## C1 Fe2 Si2 Zr2 (100) surface (No. 12), 11.9 Å thick film
r2SCAN results
remark: doubtful
vacuum work function: 4.05 eV

## Mn3 N2, (101) film, approximately 11 Å thick, with Fe on the outermost Mn sites
PBEsol results
remark: doubtful
vacuum work function: 4.75 eV

## Sc3 Se1 (110) surface (No. 82), 7.8 Å thick film
HSE06 results
remark: doubtful: the result may have an error that comes from the set-up or the analysis
vacuum work function: 2.78 eV

## Zr2AuAl2 (P4/mbm), (100) surface, 19.7 Å film
rVV10 results
vacuum work function: 3.94 eV

## Ca2MgCu4 (I4/mcm), (101) surface, 15.0 Å film
mBEEF results
vacuum work function: 3.44 eV

## Ni7 Pd5, (100) film, t$_{film}$ ≈ 12 Å, surface ∥ parent {10-12}_hex, Pt replacing the outermost Pd
PBEsol results
vacuum work function: 5.25 eV

## TiRuRhAl (F-43m), (110) surface, 6.4 Å film
WC results
vacuum work function: 4.55 eV

## Ag1 Au2 Cu2 Pd2 (001) surface (No. 12), 17.7 Å thick film
HSEsol results
vacuum work function: 4.80 eV

## Ag8 In1 (001) surface (No. 139), 8.3 Å thick film
mBEEF results
vacuum work function: 4.30 eV

## C40 VSi$_2$ (11$\bar{2}$0) surface, 7.5 Å thick film
PBEsol results
vacuum work function: 4.44 eV
lab value: VSi2 (P6222): work function 3.2 eV (298 K)

## As2 Ir1 La1 Rh1 (100) surface (No. 129), 6.5 Å thick film
r²SCAN+D3(BJ)-ATM+SOC results
vacuum work function: 3.91 eV

## Ag1 Al2 Ni1 (110) surface (No. 123), 10.2 Å thick film
r2SCAN results
vacuum work function: 4.68 eV

## Bi1 Nb1 Zr2 (110) surface (No. 123), 12.9 Å thick film
HSE06 results
vacuum work function: 4.06 eV

## At1 C2 Ca2 (010) surface (No. 15), 8.5 Å thick film
r2SCAN results
vacuum work function: 2.24 eV

## Ru1 S1 (No. 129), sheet, 1 layer thick
HSE06+D3(BJ) results
remark: doubtful
vacuum work function: 4.86 eV

## Mg6InGa5 (C2/m), (010) surface, 19.3 Å film
r²SCAN+D3(BJ) results
vacuum work function: 3.81 eV

## Mo1 Ta1 W2, (010) film, roughly 11 angstroms thick, using the ordered phase's crystallographic axes, outermost molybdenum atoms replaced by titanium
LDA results
vacuum work function: 4.91 eV

## Ag2 Hf1 Zr1, (110) film, approximately 7 Å thick, with Lu on the outermost Zr sites
HISS results
vacuum work function: 4.15 eV

## Pb5 S6 Sn1 (010) surface (No. 12), 6.2 Å thick film
vdW-DF3-opt1 results
remark: doubtful
vacuum work function: 4.02 eV

## In5 Ni1 Rh4 (110) surface (No. 123), 4.4 Å thick film
r2SCAN results
vacuum work function: 4.52 eV

## MnTe2 (P-3m1), sheet, 3 layers
rVV10 results
vacuum work function: 4.82 eV

## Ca4 La1 Sr2 (11$\bar{2}$0) surface (No. 156), 5.8 Å thick film
r2SCAN results
vacuum work function: 2.69 eV

## Zr5VRu4 (P4/mmm), (101) surface, 12.7 Å film
PBEsol results
vacuum work function: 3.76 eV

## Ga1 Pd5 Pt6 (001) surface (No. 71), 17.5 Å thick film
mBEEF results
vacuum work function: 5.34 eV

## Ge1 Ir1 Zn2 (0001) surface (No. 194), 4.1 Å thick film
HISS results
remark: doubtful
vacuum work function: 3.46 eV

## Ag1 Au4 Cu3 Sn4 (010) surface (No. 12), 19.6 Å thick film
HSE06 results
vacuum work function: 4.61 eV

## Mo1 Ta2 Ti1 (010) surface (No. 71), 9.2 Å thick film
PBEsol results
vacuum work function: 4.73 eV

## Cr1 Fe3 Ir4 (100) surface (No. 139), 3.7 Å thick film
LDA results
remark: doubtful
vacuum work function: 5.04 eV

## Ag2 Al8 Cu3 (110) surface (No. 65), 20.5 Å thick film
OFR2 results
remark: doubtful
vacuum work function: 4.37 eV

## Ag2PO4 (Fddd), (001) surface, 5.9 Å film
HSEsol results
vacuum work function: 8.32 eV

## Fe2CoPt (I-4m2), (100) surface, 3.6 Å film
r2SCAN results
vacuum work function: 4.21 eV

## Cr1 V11 (010) surface (No. 65), 12.5 Å thick film
r²SCAN+rVV10 results
vacuum work function: 4.98 eV